Calculated properties

crystal  theory  valence band discontinuity ΔEv (positive if higher in TiNb3O6) [eV]  conduction band discontinuity ΔEc (positive if higher in TiNb3O6) [eV]
film of R-3 TiNb3O6(10-11) on Fd-3m Si(110)  r2SCAN+rVV10 with HSE06 band edges  -0.785  -0.553